Calculated properties

With r²SCAN+SOC, we obtain for the Nb-Pt compound NbPt3 in Pmmn, no. 59 (r2SCAN structure, axes a < c < b) a ballistic-limit conductance per cross-sectional area, current crossing the (111) plane of 0.447 ×10¹⁵ S/m².
With r²SCAN+rVV10, we obtain for N2O adsorbed on silicon (100)-(2×1) terminated with one H per dimer atom (coverage 0.85 per nm², intact) (remark: at best metastable, as a reacted form is lower in r2SCAN+rVV10) a deformation energy of the surface of 0.00 eV, a ΔE_def of the adsorbate of 0.00 eV, an adsorbate-surface interaction energy relative to the deformed fragments of -0.18 eV, a dispersion component of the adsorption energy from the nonlocal correlation functional of -0.12 eV, a ΔZPE_ads of 0.01 eV and a harmonic wavenumber of the highest-frequency adsorbate mode of 2339 1/cm.
With scalar-relativistic ωB97M-V, we obtain for an isolated system of two neutral xenon atoms (lowest electronic state found, head-on collision, by centre-of-mass energy) (remark: the same calculation in r2SCAN missed its lab check on noble gases' repulsion below 80 eV) a r_min(E = 1 eV) of 2.995 angstrom, a r_min(E = 3 eV) of 2.637 angstrom, a r_min(E = 10 eV) of 2.211 angstrom, a r_min(E = 30 eV) of 1.807 angstrom, a r_min(E = 100 eV) of 1.379 angstrom and a r_min(E = 300 eV) of 1.048 angstrom.
Calculations on the thermal ALD recipe for IrSi on silicon-terminated IrSi(011) (axis convention b < a < c) with Ir(N,N'-dimethylacetamidinate)(CO)2 dosed before SiH4 (doses: 10 Pa for 2 s then 100 Pa for 10 s, with 5 s purges, Me-amd: N,N'-dimethylacetamidinate) with a mean-field microkinetic model on RPBE//rev-vdW-DF2 (worse than guessing on published processes) (remark: this model missed its lab check; growth from the precursor alone may be false; the precursor already loosens a ligand as it lands; the model has no sink for the precursor's carbon, so any that stays limits growth; no growth of IrSi, with solid C favoured; that may be false, as this functional puts deposition too far uphill) yield a net number of Ir atoms deposited per unit area per cycle at 100 °C of 0.00 atoms/nm², a net number of Si atoms deposited per unit area per cycle at 100 °C of 0.00 atoms/nm², a net number of Ir atoms deposited per unit area per cycle at 200 °C of 0.00 atoms/nm² and a net number of Si atoms deposited per unit area per cycle at 200 °C of 0.00 atoms/nm².
Calculations on an isolated system of one neutral boron atom and one neutral neon atom (lowest electronic state found) with scalar-relativistic r²SCAN yield an E_HOMO at R = 0.05 Å of -6.80 eV, an E_HOMO at R = 0.07 Å of -6.08 eV, an E_HOMO at R = 0.1 Å of -5.67 eV, an E_HOMO at R = 0.125 Å of -5.49 eV, an E_HOMO at R = 0.15 Å of -5.55 eV and an E_HOMO at R = 0.2 Å of -5.34 eV.
Calculations on a free-standing wurtzite (P6_3mc) GaN(0001) slab with 10 cation layers (2×2 cell, with 3 × (OH⁻ added on the positive face and H⁺ added on the negative face) per 35 Å² cell) with r²SCAN+rVV10 (remark: not checked against measurements) yield a surface energy (mean of both faces, relative to the crystal and free H2O at 0 K) of 0.33 J/m^2, a formation energy from bulk wurtzite (P63mc) and free H2O molecules at 0 K of 36.5 meV per cation and a ΔE_rxn per pair of charges added to the faces (clean-slab reference, H2O consumed, exothermic if negative) of -4.727 eV.
With r²SCAN+rVV10, we obtain for ZrO2:(Lu,Ta) in the polar Pca2₁ phase, on 6.25% and 6.25% of cation sites respectively (stress-free, one quasi-random Zr28Lu2Ta2O64 cell, uniform polarization reversal through the tetragonal structure) a volume per cation at the transition state of 34.00 Å^3 and a computed bandgap (at the transition state) of 4.26 eV.
With r²SCAN+rVV10, we obtain for Y,Ge-codoped m-Hf0.5Zr0.5O2 (P21/c), 12.5% Y and 6.25% Ge per cation site, compensating V_O on 3.12% of O sites (stress-free, one quasi-random Hf13Zr13Y4Ge2O62 cell) an effective coordination of Ge atoms of 5.3, a mean Ge bond length of 1.893 angstrom, an effective coordination of O atoms of 3.2 and a mean O bond length of 2.114 angstrom.
With scalar-relativistic PBE0, we obtain for an isolated system of one neutral oxygen atom and one neutral xenon atom (lowest electronic state found, classical scattering by the repulsive part of the potential, by centre-of-mass energy) (remark: not checked against measurements) a σMT(E = 100 eV) of 3.18 Å², a σMT(E = 300 eV) of 1.93 Å², a σMT(E = 1000 eV) of 0.930 Å² and a σMT(E = 3000 eV) of 0.425 Å².
Calculations on the gas-phase dissociation Ge(NMe2)2⁻ → Ge(NMe2) + NMe2⁻ with ωB97M-V//ωB97X-D3(BJ) (remark: not checked against measurements) yield a dissociation energy at 0 K of 2.43 eV.
Calculations on an O atom (bonded to 2 Ga and 2 Zn; 3.20 Å from the defect) at interstitial H (charge -1; as H on metal; nearest metals Zn at 1.7 Å, In at 2.0 Å, Ga at 2.4 Å, Zn at 3.0 Å and Ga at 3.1 Å) in amorphous InGaZnO4 (cooled at 3 K/ps) with r²SCAN (remark: such values missed their lab check; a learned potential made the glass; usually not the lowest form at this charge) yield an electric quadrupole coupling constant C_Q of the O-17 nucleus of -2.33 MHz and a ηQ of 0.77.
With detailed balance with unit sticking on r²SCAN+rVV10//rev-vdW-DF2, we obtain for Rh(C2H4)2Cp adsorbed on Rh(111) (remark: the same calculation in rev-vdW-DF2 missed its lab check on binding energies; the slab's lower magnetic state isn't used) a log10 of the desorption rate constant in s⁻¹ at 200 °C of -1.2, a log10 of the desorption rate constant in s⁻¹ at 300 °C of 2.0 and a log10 of the desorption rate constant in s⁻¹ at 400 °C of 4.2.